monoclinic FeMnNiSe₃ (P2₁/m) by r²SCAN+rVV10 → formation energy per atom -0.47 eV/atom
RbNa2H3 (Immm) by DFT (r2SCAN) → formation energy per atom -0.26 eV/atom
Sr3Ca3Ag4 (Amm2) by DFT (r2SCAN) → formation energy per atom -0.24 eV/atom
Cs4RbAu2H (C2/m) by DFT (r2SCAN) → formation energy per atom -0.21 eV/atom
MgHgS2 (Cm) by DFT (r2SCAN) → formation energy per atom -0.90 eV/atom
orthorhombic NbB (Pnma) by DFT (r2SCAN) → formation energy per atom -0.84 eV/atom
monoclinic P (C2/m) by r²SCAN+rVV10 → formation energy per atom 0.17 eV/atom; vs experiment: P (red): formation enthalpy = -17.6 kJ/mol, or -0.182 eV/atom (298.15 K)
hexagonal Ti₆BSb₂ (P6̄2m) by DFT (r2SCAN) → formation energy per atom -0.60 eV/atom
triclinic C₁₀H₁₂N₂O₄S (P1̄) by r²SCAN+rVV10 → formation energy per atom -0.32 eV/atom
orthorhombic GaCa₂N (Cmcm) by DFT (r2SCAN) → formation energy per atom -0.77 eV/atom
orthorhombic In₄Rh₂La (Pnma) by DFT (r2SCAN) → formation energy per atom -0.60 eV/atom
cubic ZnCuRhTi (F4̄3m) by DFT (r2SCAN) → formation energy per atom -0.43 eV/atom
tetragonal Ni₄YCaP₄ (P4/mmm) by DFT (r2SCAN) → formation energy per atom -1.01 eV/atom
monoclinic Cu₂Pd₄B (C2/m) by DFT (r2SCAN) → formation energy per atom -0.14 eV/atom
orthorhombic Mo₁₄NbTa (Cmmm) by DFT (r2SCAN) → formation energy per atom -0.06 eV/atom
Sr4Ca3Zn2 (C2/m) by DFT (r2SCAN) → formation energy per atom -0.07 eV/atom
hexagonal AuBaAs (P6̄m2) by r²SCAN+rVV10 → formation energy per atom -1.07 eV/atom
Ba4Pt2Cl (R-3m) by r²SCAN+rVV10 → formation energy per atom -1.21 eV/atom
monoclinic Pt₂BaSi₂ (C2/m) by DFT (r2SCAN) → formation energy per atom -0.94 eV/atom
tetragonal W₃Ta (P4/mmm) by DFT (r2SCAN) → formation energy per atom -0.09 eV/atom
MnNi2Rh (P4/mmm) by DFT (r2SCAN) → formation energy per atom -0.17 eV/atom
tetragonal GaPtSc₂ (P4/mmm) by DFT (r2SCAN) → formation energy per atom -0.99 eV/atom
orthorhombic NiCa₂Si (Amm2) by DFT (r2SCAN) → formation energy per atom -0.41 eV/atom
monoclinic TaCr₂Se₆ (C2/m) by r²SCAN+rVV10 → formation energy per atom -0.78 eV/atom
orthorhombic In₃ZnLa₂ (Fmmm) by DFT (r2SCAN) → formation energy per atom -0.61 eV/atom
monoclinic Mo₄V₃Ti₄ (C2/m) by DFT (r2SCAN) → formation energy per atom -0.06 eV/atom
Na3PaNb2N6 (C2/m) by DFT (r2SCAN) → formation energy per atom -1.09 eV/atom
CsRbBr2 (P4/mmm) by r²SCAN+rVV10 → formation energy per atom -2.02 eV/atom
rhombohedral NiYO₃ (R3̄c) by r²SCAN+U → formation energy per atom -2.46 eV/atom
trigonal CdMg₂K₃F₉ (P3̄m1) by DFT (r2SCAN) → formation energy per atom -3.28 eV/atom
hexagonal TaCaGe₃ (P6₃/mmc) by DFT (r2SCAN) → formation energy per atom -0.39 eV/atom
tetragonal Pd₂MgSc₂ (P4/mbm) by DFT (r2SCAN) → formation energy per atom -0.74 eV/atom